Computed values

formula  symmetry  method  result  experiment
InO$_{4}$RhZn  Imma  r²SCAN shifted to the HSE06 gap  refractive index n (λ → ∞) 2.17; high-frequency dielectric constant 4.71; index of refraction at 589 nm 2.25; Δn(λ → ∞) 0.060; birefringence (λ = 589 nm) 0.076; direct absorption onset at α = 1 μm⁻¹ 3.41 eV  -
BiPO4  P21/m  r²SCAN shifted to the HSE06 gap with spin–orbit coupling  refractive index n (λ → ∞) 1.96; high-frequency dielectric constant 3.85; index of refraction at 589 nm 2.01; Δn(λ → ∞) 0.092; birefringence (λ = 589 nm) 0.098; Abbe no. 28  -
SrZnOS (strontium zinc oxysulfide)  P6$_{3}$mc  r²SCAN shifted to the HSE06 gap  refractive index n (λ → ∞) 2.07; high-frequency dielectric constant 4.27; index of refraction at 589 nm 2.13; Δn(λ → ∞) 0.134; birefringence (λ = 589 nm) 0.158; Abbe no. 22  -
Al$_{2}$N$_{8}$Si$_{2}$Sr$_{5}$  Pbcn  r²SCAN shifted to the HSE06 gap  refractive index n (λ → ∞) 2.15; high-frequency dielectric constant 4.60; index of refraction at 589 nm 2.21; Δn(λ → ∞) 0.040; birefringence (λ = 589 nm) 0.054; Abbe no. 23  -
LiBeF$_{3}$ (lithium trifluoroberyllate)  C2/c  r²SCAN shifted to the HSE06 gap  refractive index n (λ → ∞) 1.37; high-frequency dielectric constant 1.87; index of refraction at 589 nm 1.37; Δn(λ → ∞) 0.004; birefringence (λ = 589 nm) 0.004; Abbe no. 150  LiBeF3 (phase not stated): refractive index 1.35
Cl$_{5}$H$_{8}$N  I4$_{1}$/a  r²SCAN+rVV10 shifted to the HSE06 gap  refractive index n (λ → ∞) 1.54; high-frequency dielectric constant 2.38; index of refraction at 589 nm 1.56; Δn(λ → ∞) 0.004; birefringence (λ = 589 nm) 0.004; Abbe no. 49  -
AlO$_{4}$W  Cmmm  r²SCAN+U shifted to the HSE06 gap  refractive index n (λ → ∞) 2.29; high-frequency dielectric constant 5.25; index of refraction at 589 nm 2.41; Δn(λ → ∞) 0.261; birefringence (λ = 589 nm) 0.428; direct absorption onset at α = 1 μm⁻¹ 2.00 eV  -
SrIrF6  C2/m  r²SCAN shifted to the HSE06 gap  refractive index n (λ → ∞) 1.67; high-frequency dielectric constant 2.80; index of refraction at 589 nm 1.76; Δn(λ → ∞) 0.091; birefringence (λ = 589 nm) 0.111; direct absorption onset at α = 1 μm⁻¹ 2.26 eV  -
Br$_{6}$CrMg$_{2}$  C2/m  r²SCAN+U+rVV10 shifted to the HSE06 gap  refractive index n (λ → ∞) 1.84; high-frequency dielectric constant 3.39; index of refraction at 589 nm 1.88; Δn(λ → ∞) 0.050; birefringence (λ = 589 nm) 0.055; direct absorption onset at α = 1 μm⁻¹ 3.73 eV  -
CdO$_{2}$RbTl  C2/m  r²SCAN+rVV10 shifted to the HSE06 gap  refractive index n (λ → ∞) 2.12; high-frequency dielectric constant 4.51; index of refraction at 589 nm 2.31; Δn(λ → ∞) 0.100; birefringence (λ = 589 nm) 0.231; direct absorption onset at α = 1 μm⁻¹ 2.35 eV  -
Ho$_{2}$Rb$_{3}$Se$_{6}$Y  C2/m  r²SCAN+rVV10 shifted to the HSE06 gap  refractive index n (λ → ∞) 2.26; high-frequency dielectric constant 5.10; index of refraction at 589 nm 2.39; Δn(λ → ∞) 0.100; birefringence (λ = 589 nm) 0.137; Abbe no. 12  -
Li$_{3}$AsO$_{4}$·8H$_{2}$O  P1  r²SCAN+rVV10 shifted to the HSE06 gap  refractive index n (λ → ∞) 1.49; high-frequency dielectric constant 2.23; index of refraction at 589 nm 1.50; Δn(λ → ∞) 0.008; birefringence (λ = 589 nm) 0.008; Abbe no. 70  -
As$_{2}$CeK$_{2}$O$_{6}$  P-3m1  r²SCAN shifted to the HSE06 gap  refractive index n (λ → ∞) 1.86; high-frequency dielectric constant 3.45; index of refraction at 589 nm 1.94; Δn(λ → ∞) 0.149; birefringence (λ = 589 nm) 0.186; Abbe no. 11  -
layered double perovskite CuLa$_{2}$O$_{6}$Sn  -  r²SCAN shifted to the HSE06 gap  refractive index n (λ → ∞) 2.09; high-frequency dielectric constant 4.36; index of refraction at 589 nm 2.16; Δn(λ → ∞) 0.156; birefringence (λ = 589 nm) 0.217; Abbe no. 18  -
Cs$_{3}$F$_{6}$Y  I4/mmm  r²SCAN shifted to the HSE06 gap  refractive index n (λ → ∞) 1.45; high-frequency dielectric constant 2.10; index of refraction at 589 nm 1.46; Δn(λ → ∞) 0.006; birefringence (λ = 589 nm) 0.006; Abbe no. 81  -
F$_{8}$InMoNa$_{2}$  Cmmm  r²SCAN+U shifted to the HSE06 gap  refractive index n (λ → ∞) 1.49; high-frequency dielectric constant 2.21; index of refraction at 589 nm 1.50; Δn(λ → ∞) 0.048; birefringence (λ = 589 nm) 0.051; Abbe no. 56  -
TlPaS3  R-3  r²SCAN+rVV10 shifted to the HSE06 gap  refractive index n (λ → ∞) 2.58; high-frequency dielectric constant 6.66; index of refraction at 589 nm 2.97; Δn(λ → ∞) 0.116; birefringence (λ = 589 nm) 0.179; direct absorption onset at α = 1 μm⁻¹ 2.16 eV  -
C14H15NO  Pc  r²SCAN+rVV10 shifted to the HSE06 gap  refractive index n (λ → ∞) 1.78; high-frequency dielectric constant 3.18; index of refraction at 589 nm 1.83; Δn(λ → ∞) 0.308; birefringence (λ = 589 nm) 0.347; Abbe no. 23  -
CdO$_{6}$Rb$_{2}$Se$_{2}$  R-3m  r²SCAN shifted to the HSE06 gap  refractive index n (λ → ∞) 1.77; high-frequency dielectric constant 3.14; index of refraction at 589 nm 1.80; Δn(λ → ∞) 0.132; birefringence (λ = 589 nm) 0.143; Abbe no. 41  -
CuF$_{8}$KLi$_{2}$  P-1  r²SCAN shifted to the HSE06 gap  refractive index n (λ → ∞) 1.82; high-frequency dielectric constant 3.31; index of refraction at 589 nm 2.01; Δn(λ → ∞) 0.187; birefringence (λ = 589 nm) 0.243; direct absorption onset at α = 1 μm⁻¹ 1.81 eV  -
PoRb$_{4}$S  R-3m  r²SCAN shifted to the HSE06 gap with spin–orbit coupling  refractive index n (λ → ∞) 1.92; high-frequency dielectric constant 3.70; index of refraction at 589 nm 2.14; Δn(λ → ∞) 0.017; birefringence (λ = 589 nm) 0.107; direct absorption onset at α = 1 μm⁻¹ 1.88 eV  -
AgCl$_{6}$Cs$_{2}$Ir  Fm-3m  r²SCAN+rVV10 shifted to the HSE06 gap  refractive index n (λ → ∞) 2.02; high-frequency dielectric constant 4.09; index of refraction at 589 nm 2.10; direct absorption onset at α = 1 μm⁻¹ 3.86 eV; calculated absorption edge offset above E$_{g}$ 1.68 eV; direct absorption onset at α = 10 μm⁻¹ 4.11 eV  -
Sb$_{2}$Se$_{5}$Sn$_{2}$  P-3m1  r²SCAN+rVV10 shifted to the HSE06 gap  refractive index n (λ → ∞) 5.50; high-frequency dielectric constant 30.2; index of refraction at 589 nm 5.22; Δn(λ → ∞) 0.232; birefringence (λ = 589 nm) 1.702; direct absorption onset at α = 1 μm⁻¹ 0.60 eV  -
NaMgAlCl6  P-31c, No. 163  r²SCAN shifted to the HSE06 gap  refractive index n (λ → ∞) 1.69; high-frequency dielectric constant 2.87; index of refraction at 589 nm 1.72; Δn(λ → ∞) 0.014; birefringence (λ = 589 nm) 0.015; Abbe no. 50  -
C7H3AgN2O6  #14  r²SCAN+rVV10 shifted to the HSE06 gap  refractive index n (λ → ∞) 1.93; high-frequency dielectric constant 3.71; index of refraction at 589 nm 2.02; Δn(λ → ∞) 0.324; birefringence (λ = 589 nm) 0.323; direct absorption onset at α = 1 μm⁻¹ 2.39 eV  -
CsCuS4  P-1  r²SCAN+rVV10 shifted to the HSE06 gap  refractive index n (λ → ∞) 2.24; high-frequency dielectric constant 5.02; index of refraction at 589 nm 2.45; Δn(λ → ∞) 0.381; birefringence (λ = 589 nm) 0.564; direct absorption onset at α = 1 μm⁻¹ 2.33 eV  -
K2LiMgCl5  Cmc21  r²SCAN+rVV10 shifted to the HSE06 gap  refractive index n (λ → ∞) 1.63; high-frequency dielectric constant 2.65; index of refraction at 589 nm 1.64; Δn(λ → ∞) 0.007; birefringence (λ = 589 nm) 0.008; Abbe no. 52  -
CsCmNb2O7  Pmc21  r²SCAN shifted to the HSE06 gap  refractive index n (λ → ∞) 2.04; high-frequency dielectric constant 4.15; index of refraction at 589 nm 2.08; Δn(λ → ∞) 0.054; birefringence (λ = 589 nm) 0.050; Abbe no. 33  -
BrCs$_{2}$I$_{5}$Ti  I4mm  r²SCAN+rVV10 shifted to the HSE06 gap  refractive index n (λ → ∞) 2.25; high-frequency dielectric constant 5.08; index of refraction at 589 nm 2.96; Δn(λ → ∞) 0.061; birefringence (λ = 589 nm) 0.516; direct absorption onset at α = 1 μm⁻¹ 1.88 eV  -
CmIrH6  R-3m  r²SCAN shifted to the HSE06 gap  refractive index n (λ → ∞) 2.58; high-frequency dielectric constant 6.66; index of refraction at 589 nm 2.72; Δn(λ → ∞) 0.046; birefringence (λ = 589 nm) 0.059; Abbe no. 14  -
C$_{10}$H$_{15}$Cl$_{2}$N$_{3}$Zn  P-1  r²SCAN+rVV10 shifted to the HSE06 gap  refractive index n (λ → ∞) 1.72; high-frequency dielectric constant 2.96; index of refraction at 589 nm 1.76; Δn(λ → ∞) 0.234; birefringence (λ = 589 nm) 0.270; Abbe no. 26  -
Cs2BaPb2S4  C2/m  r²SCAN+rVV10 shifted to the HSE06 gap  refractive index n (λ → ∞) 2.36; high-frequency dielectric constant 5.56; index of refraction at 589 nm 2.62; Δn(λ → ∞) 0.160; birefringence (λ = 589 nm) 0.252; direct absorption onset at α = 1 μm⁻¹ 2.16 eV  -